First-principles data

a-InGaZnO4 at a low density of 4.75 g/cm³, O atom (bonded to 2 In and 1 Ga; 3.77 Å from the defect) at interstitial H (charge -1; as H on metal; nearest metals Ga at 1.7 Å, In at 2.0 Å, In at 2.4 Å, In at 3.2 Å and Ga at 3.4 Å) by LAK on r2SCAN geometries (remark: such values missed their lab check; a learned potential made the glass; usually not the lowest form at this charge) => ¹⁷O quadrupolar coupling constant C_Q 5.34 MHz
amorphous InGaO_x (In/Ga = 3/1), O atom (bonded to 3 In and 1 Ga; 2.75 Å from the defect) at an O vacancy holding one H (charge -1; as H on metal; the missing O was bonded to 1 In and 2 Ga; nearest metals Ga at 1.8 Å, In at 2.0 Å, Ga at 2.7 Å, Ga at 3.0 Å and Ga at 3.5 Å) by DFT (r2SCAN) (remark: such values missed their lab check; a learned potential made the glass; it may ionize in a larger cell; metals trap two of the electrons, and in HSE06 such forms are almost never as stable as charge +1) => ¹⁷O quadrupolar coupling constant C_Q 3.35 MHz, EFG tensor asymmetry 0.53
amorphous In-Ga-Zn-O (In:Ga:Zn = 1:2:1), O atom (bonded to 4 In at 2.05 to 2.28 Å), pristine, quenched model 3 by HSE06 on r2SCAN geometries (remark: such values missed their lab check; a learned potential made the glass) => ¹⁷O quadrupolar coupling constant C_Q 2.09 MHz
amorphous In-Zn oxide (In:Zn = 1:2), O atom (bonded to 1 In and 3 Zn; 3.09 Å from the defect) at an O vacancy holding one H (charge -1; as H on metal; the missing O was bonded to 2 In and 2 Zn; nearest metals Zn at 1.9 Å, Zn at 2.0 Å, In at 2.2 Å, In at 2.4 Å and Zn at 3.3 Å) by DFT (r2SCAN) (remark: such values missed their lab check; a learned potential made the glass; it may ionize in a larger cell; metals trap two of the electrons, and in HSE06 such forms are almost never as stable as charge +1) => ¹⁷O quadrupolar coupling constant C_Q 1.71 MHz, EFG tensor asymmetry 0.55
amorphous InZnO_x (In/Zn = 2/1), O atom (bonded to 3 In and 1 Zn at 2.01 to 2.37 Å), pristine, quenched model 1 by DFT (r2SCAN) (remark: such values missed their lab check; a learned potential made the glass) => ¹⁷O quadrupolar coupling constant C_Q 1.66 MHz, EFG tensor asymmetry 0.25
amorphous In-Ga-Zn-O (In:Ga:Zn = 10:1:1), O atom (bonded to 2 Ga and 1 Zn at 1.85 to 2.01 Å), pristine, quenched model 2 by r2SCAN with semicore states (remark: such values missed their lab check; a learned potential made the glass) => ¹⁷O quadrupolar coupling constant C_Q 4.26 MHz
amorphous In-Ga-Zn-O (In:Ga:Zn = 2:1:1), O atom (bonded to 1 In, 1 Ga and 2 Zn; 2.90 Å from the defect) at interstitial H (charge -1; as H on metal; nearest metals Zn at 1.7 Å, In at 1.9 Å, In at 2.6 Å, Zn at 2.7 Å and In at 3.0 Å) by HSE06 on r2SCAN geometries (remark: such values missed their lab check; a learned potential made the glass; usually not the lowest form at this charge) => ¹⁷O quadrupolar coupling constant C_Q 4.01 MHz
amorphous In-Ga-Zn-O (In:Ga:Zn = 2:2:1), O atom (bonded to 1 In, 1 Ga and 1 Zn at 1.82 to 2.11 Å), pristine, quenched model 6 by HSE06 on r2SCAN geometries (remark: such values missed their lab check; a learned potential made the glass) => ¹⁷O quadrupolar coupling constant C_Q -3.25 MHz
amorphous In-Ga-Zn-O (In:Ga:Zn = 3:1:2), O atom (bonded to 2 In and 1 Ga; 3.36 Å from the defect) at interstitial H (charge -1; as a hydroxyl; nearest metals Ga at 2.4 Å, In at 2.6 Å, In at 2.7 Å, Zn at 3.3 Å and In at 3.6 Å) by LAK on r2SCAN geometries (remark: such values missed their lab check; a learned potential made the glass; it may ionize in a larger cell; metals trap two of the electrons, and in HSE06 such forms are almost never as stable as charge +1) => ¹⁷O quadrupolar coupling constant C_Q -4.29 MHz
amorphous InZnO_x (In/Zn = 1/3), O atom (bonded to 4 Zn at 1.91 to 2.07 Å), pristine, quenched model 3 by r2SCAN with semicore states (remark: such values missed their lab check; a learned potential made the glass) => ¹⁷O quadrupolar coupling constant C_Q 1.53 MHz
amorphous In-Ga-Zn oxide (In:Ga:Zn = 3:1:1), O atom (bonded to 2 In and 2 Zn; 2.68 Å from the defect) at an O vacancy holding two H (charge +2; as one H on metal and a hydroxyl; the missing O was bonded to 1 In and 3 Zn; nearest metals In at 2.0 Å, Zn at 2.1 Å, Zn at 2.3 Å, Zn at 2.8 Å and Zn at 3.1 Å) by HSE06 on r2SCAN geometries (remark: such values missed their lab check; a learned potential made the glass) => ¹⁷O quadrupolar coupling constant C_Q 5.27 MHz
In2O3 in the amorphous phase, O atom (bonded to 3 In at 2.10 to 2.19 Å), pristine, quenched model 2 by LAK on r2SCAN geometries (remark: such values missed their lab check; a learned potential made the glass) => ¹⁷O quadrupolar coupling constant C_Q 3.70 MHz